[r2SCAN] amorphous ternary oxide containing indium and gallium in a mole ratio of 1 to 1, Ga atom (bonded to 4 O at 1.82 to 1.87 Å) (the 2nd highest in coupling of 3 such), quenched structure 4, no defects (remark: such values missed their lab check; a learned potential made the glass): NQCC C_Q for Ga-71 = 16.2 MHz, EFG asymmetry parameter η = 0.48
[r2SCAN with semicore states] reduced-density amorphous InGaZnO₄ (ρ = 5.24 g cm⁻³), Ga atom (bonded to 4 O at 1.85 to 1.93 Å), quenched structure 2, no defects (remark: such values missed their lab check; a learned potential made the glass): NQCC C_Q for Ga-71 = -20.2 MHz
[LAK on r2SCAN geometries] amorphous In-Ga-Zn oxide (In:Ga:Zn = 4:2:3), Ga atom (bonded to 5 O at 1.79 to 2.02 Å), defect-free, quenched sample 4 (remark: such values missed their lab check; a learned potential made the glass): NQCC C_Q for Ga-71 = -19.8 MHz
[r2SCAN] amorphous form of Ga₂O₃, Ga atom (bonded to 5 O; 3.35 Å from the defect) at an O vacancy holding one H (charge +1; as H on metal; the missing O was bonded to 3 Ga; nearest metals Ga at 1.7 Å, Ga at 2.0 Å, Ga at 2.0 Å, Ga at 2.9 Å and Ga at 3.1 Å) (remark: such values missed their lab check; a learned potential made the glass): NQCC C_Q for Ga-71 = 21.1 MHz, EFG asymmetry parameter η = 0.45
[LAK on r2SCAN geometries] amorphous indium gallium zinc oxide with an atomic ratio of In:Ga:Zn = 2:1:1, Ga atom (bonded to 4 O; 3.53 Å from the defect) at interstitial H (charge +1; as a hydroxyl; nearest metals Zn at 2.2 Å, Ga at 2.4 Å, Zn at 2.4 Å, In at 2.6 Å and In at 2.8 Å) (remark: such values missed their lab check; a learned potential made the glass): NQCC C_Q for Ga-71 = 20.8 MHz
[LAK on r2SCAN geometries] amorphous indium gallium zinc oxide with an atomic ratio of In:Ga:Zn = 1:1:4, Ga atom (with a share of the trapped electrons; neighbours O at 1.89, 1.91 and 1.94 Å; nearest metal Zn at 2.93 Å; 2.48 Å from the defect) at interstitial H (charge -1; as a hydroxyl; nearest metals Ga at 2.5 Å, In at 2.5 Å, In at 2.6 Å, In at 2.7 Å and Zn at 2.8 Å) (remark: such values missed their lab check; a learned potential made the glass; it may ionize in a larger cell; metals trap two of the electrons, and in HSE06 such forms are almost never as stable as charge +1; includes a lasting rearrangement of the glass): NQCC C_Q for Ga-71 = -11.8 MHz, EFG asymmetry parameter η = 0.49
[LAK on r2SCAN geometries] amorphous In-Ga-Zn oxide (In:Ga:Zn = 1:2:1), Ga atom (bonded to 4 O at 1.83 to 1.89 Å) (the higher in coupling of 2 such), defect-free, quenched sample 4 (remark: such values missed their lab check; a learned potential made the glass): NQCC C_Q for Ga-71 = 24.4 MHz
[LAK on r2SCAN geometries] amorphous indium gallium zinc oxide with an atomic ratio of In:Ga:Zn = 1:4:1, Ga atom (bonded to 4 O; 3.43 Å from the defect) at interstitial H (charge +1; as a hydroxyl; nearest metals Ga at 2.5 Å, Ga at 2.5 Å, Ga at 2.7 Å, Ga at 2.7 Å and Ga at 2.8 Å) (remark: such values missed their lab check; a learned potential made the glass): NQCC C_Q for Ga-71 = 16.7 MHz
[HSE06 on r2SCAN geometries] amorphous ternary oxide containing indium and gallium in a mole ratio of 1 to 5, Ga atom (bonded to 4 O; 2.82 Å from the defect) at interstitial H (charge +1; as a hydroxyl; nearest metals Ga at 2.4 Å, Ga at 2.5 Å, In at 2.7 Å, Ga at 2.8 Å and Ga at 3.0 Å) (remark: such values missed their lab check; a learned potential made the glass): NQCC C_Q for Ga-71 = 20.4 MHz
[HSE06 on r2SCAN geometries] amorphous ternary oxide containing gallium and zinc in a mole ratio of 1 to 1, Ga atom (bonded to 4 O; 3.80 Å from the defect) at an O vacancy holding two H (charge 0; as two H on metals; the missing O was bonded to 2 Ga and 1 Zn; nearest metals Ga at 1.8 Å, Zn at 1.9 Å, Ga at 2.2 Å, Zn at 3.2 Å and Ga at 3.2 Å) (remark: such values missed their lab check; a learned potential made the glass): NQCC C_Q for Ga-71 = 13.2 MHz
[HSE06 on r2SCAN geometries] amorphous indium gallium zinc oxide with an atomic ratio of In:Ga:Zn = 5:1:3, Ga atom (bonded to 4 O; 3.57 Å from the defect) at an O vacancy holding one H (charge -1; as H on metal; the missing O was bonded to 2 In, 1 Ga and 1 Zn; nearest metals In at 1.8 Å, In at 1.9 Å, In at 2.7 Å, In at 3.3 Å and Ga at 3.6 Å) (remark: such values missed their lab check; a learned potential made the glass; it may ionize in a larger cell; metals trap two of the electrons, and in HSE06 such forms are almost never as stable as charge +1): NQCC C_Q for Ga-71 = 14.4 MHz
[LAK on r2SCAN geometries] amorphous ternary oxide containing gallium and zinc in a mole ratio of 2 to 1, Ga atom (bonded to 4 O; 2.83 Å from the defect) at an O vacancy (charge +2; the missing O was bonded to 3 Ga; nearest metals Ga at 2.4 Å, Ga at 2.5 Å, Ga at 2.6 Å, Ga at 2.8 Å and Zn at 3.0 Å) (remark: such values missed their lab check; a learned potential made the glass; includes a lasting rearrangement of the glass): NQCC C_Q for Ga-71 = 20.6 MHz